First-principles data

Q: What does r²SCAN+U give for Cs2UTeI5 in I4mm?
A: The normalized first moment of the occupied Te 5s projected density of states about the VBM is -9.36 eV, the per-atom electron population of the occupied Te(5p) states is 4.4, the normalized first moment of the occupied Te 5p projected density of states about the VBM is -0.65 eV, the per-atom electron population of the occupied I(5p) states is 5.3 and the normalized first moment of the occupied I 5p projected density of states about the VBM is -2.06 eV.

Q: What does r²SCAN give for Pd5Pt2Zn2 in Cc?
A: The g(EF) is 1.00 per eV per atom.

Task: estimate the r²SCAN result for lanthanum niobium oxide (La3NbO7) in Cmcm.
Answer: average Bader charge of La 2.16 e, average Bader charge of Nb 2.86 e and average Bader charge of O -1.33 e

Task: estimate the r²SCAN result for Co2Cu intermetallic in P-3m1.
Answer: heat of formation 0.09 eV atom⁻¹

Q: What does r²SCAN+rVV10 give for rubidium lanthanum selenide (RbLaSe4) in P4/nbm?
A: The mh (∥ ab) is 0.41 m_e.

Task: estimate the r²SCAN result for K2PdCl4F2 in I4/mmm.
Answer: electron effective mass in the ab plane 0.64 m_e and electron effective mass me* along the c direction 8.8 m_e

Task: estimate the r²SCAN result for HfNi2Al5 intermetallic in I4/mmm.
Answer: volume-normalised absorption cross-section of a small spherical particle in water over 400–700 nm 12 μm²/μm³ and volume-normalised absorption cross-section of a small spherical particle in water over 700–1350 nm 5.0 μm²/μm³

Q: What does r²SCAN+rVV10 give for AlGeS in R-3m?
A: The per-atom electron population of the occupied Al(3p) states is 1.6, the per-atom electron population of the occupied Ge(4s) states is 1.2, the normalized first moment of the occupied Ge 4s projected density of states about the VBM is -9.36 eV, the per-atom electron population of the occupied Ge(4p) states is 2.9, the normalized first moment of the occupied Ge 4p projected density of states about the VBM is -3.61 eV and the per-atom electron population of the occupied S(3p) states is 4.7.

Task: estimate the r²SCAN+rVV10 result for CsBiGeTe3 in P21/m.
Answer: normalized first moment of the occupied Ge 4s projected density of states about the VBM -7.39 eV, per-atom electron population of the occupied Ge(4p) states 2.3, per-atom electron population of the occupied Te(5s) states 1.8, normalized first moment of the occupied Te 5s projected density of states about the VBM -10.53 eV, per-atom electron population of the occupied Te(5p) states 4.5 and normalized first moment of the occupied Te 5p projected density of states about the VBM -1.92 eV

Task: estimate the HSE06 result for niobium nickel telluride (NbNiTe2) in P21/c.
Answer: computed electronic band gap Eg with SOC included 0.00 eV

Q: What does HSE06 give for barium titanium oxide (BaTi6O11) in Cmc21?
A: The computed energy band gap is 1.23 eV.

Q: What does r²SCAN+rVV10 give for K3Y3SnS8 in R-3m?
A: The average Bader charge of K is 0.82 e, the average Bader charge of Y is 2.04 e, the average Bader charge of Sn is 1.69 e and the average Bader charge of S is -1.28 e.